First-principles data

An Au_Zr center in baddeleyite (zirconium(IV) oxide) (charge -2, spin 1/2, about C1 symmetry, nucleus: O with 2 Zr at 2.00 to 2.09 Å and 1 Au at 2.08 Å, 2.08 Å from the atom with the most spin) was studied in HSE06, where its ¹⁷O isotropic hyperfine coupling constant equals -72.4 MHz, its ¹⁷O dipolar hyperfine coupling T (A∥ = a_iso + 2T) equals -17.6 MHz, its ¹⁷O NQCC equals -3.64 MHz, its asymmetry parameter of the electric-field-gradient (EFG) tensor equals 0.21, its Voronoi spin population of the atom equals 0.109 electrons and its s contribution to the site's PAW-sphere spin magnetisation equals 0.009 electrons.
Within DD-PBE0 on HSE06 geometries, the (C_O + F_O) complex in o-hafnium(IV) oxide (space group Pca2_1, #29) (charge 0, spin 1/2, on the O site with 3 Hf at a mean 2.10 Å and the O site with 4 Hf at a mean 2.18 Å, about C1 symmetry, nucleus: O with 3 Hf at 2.07 to 2.12 Å, 4.27 Å from the atom with the most spin) (remark: this charge is never the stable one; the electron may be partly the host's own) is found to have a ¹⁷O isotropic hyperfine coupling constant of -10.8 MHz, a ¹⁷O dipolar hyperfine coupling T (A∥ = a_iso + 2T) of -3.11 MHz, a ¹⁷O NQCC of 1.82 MHz and a Voronoi spin population of the atom of 0.018 electrons.
The (Ga_Al + Mg_Al) complex in alpha-aluminum(III) oxide (space group R-3c, #167) (charge +2, spin 3/2, about C1 symmetry, nucleus: O with 4 Al at 1.87 to 2.02 Å, 4.59 Å from the atom with the most spin) was studied in r2SCAN on HSE06 geometries (remark: in a test radical the isotropic part was over 25% off the all-electron value), where its ¹⁷O isotropic hyperfine coupling constant equals -8.39 MHz and its ¹⁷O dipolar hyperfine coupling T (A∥ = a_iso + 2T) equals -8.41 MHz.
The (Ge_Si + Zr_Si) complex in alpha-quartz silicon(IV) oxide (space group P3_221, #154) (charge -1, spin 1/2, about C1 symmetry, nucleus: O with 1 Si at 1.59 Å and 1 Ge at 1.81 Å, 1.81 Å from the atom with the most spin) was studied in HSE06 (remark: a lower, rearranged state exists), where its ¹⁷O isotropic hyperfine coupling constant equals -50.8 MHz, its ¹⁷O dipolar hyperfine coupling T (A∥ = a_iso + 2T) equals -7.09 MHz, its ¹⁷O NQCC equals -5.35 MHz, its asymmetry parameter of the electric-field-gradient (EFG) tensor equals 0.46, its Voronoi spin population of the atom equals 0.045 electrons and its s contribution to the site's PAW-sphere spin magnetisation equals 0.006 electrons.
Within DD-PBE0 on HSE06 geometries, Ag on Ga's site in beta-Ga2O3 (space group C2/m) (charge 0, spin 1, on the Ga site with 6 O at a mean 2.00 Å, about Cs symmetry, nucleus: O with 3 Ga at 1.86 to 2.05 Å and 1 Ag at 2.18 Å, 2.18 Å from the atom with the most spin, mean of 2 alike) is found to have a ¹⁷O isotropic hyperfine coupling constant of -28.8 MHz, a ¹⁷O dipolar hyperfine coupling T (A∥ = a_iso + 2T) of -13.1 MHz, a ¹⁷O NQCC of -2.22 MHz and a Voronoi spin population of the atom of 0.147 electrons.
Within DD-PBE0 on HSE06 geometries, the (Sc_Hf + v_O) complex in ordered Hf0.5Zr0.5O2 (space group Pc, #7) (polar orthorhombic phase, Hf and Zr in alternate (001) planes, charge 0, spin 1/2, on the O site with 2 Hf and 1 Zr at a mean 2.11 Å, about C1 symmetry, nucleus: O with 2 Hf at 2.09 to 2.34 Å and 2 Zr at 2.18 to 2.22 Å, 2.22 Å from the atom with the most spin) is found to have a ¹⁷O isotropic hyperfine coupling constant of -11.7 MHz, a ¹⁷O dipolar hyperfine coupling T (A∥ = a_iso + 2T) of -3.97 MHz and a Voronoi spin population of the atom of 0.066 electrons.